First-principles data

| Crystal | System | Functional | Remark | Initial-state oxygen 1s core-electron binding energy minus its mean value in the film without defects [eV] | Initial-state oxygen 1s core-electron binding energy minus that of the same atom without the defect [eV] |
|---|---|---|---|---|---|
| reduced-density amorphous InGaZnO4 (ρ = 4.75 g cm⁻³) | O atom (bonded to 2 Ga and 1 Zn; 3.98 Å from the defect) at interstitial H (charge -1; as H on metal; nearest metals Ga at 1.6 Å, Zn at 2.4 Å, Ga at 3.3 Å, Zn at 3.4 Å and Zn at 3.5 Å) | r²SCAN | not checked against measurements; a learned potential made the glass; usually not the lowest form at this charge; without the cell's charged background, about 0.2 eV higher per unit of positive charge; with the core hole its sign may differ | 0.26 | -0.04 |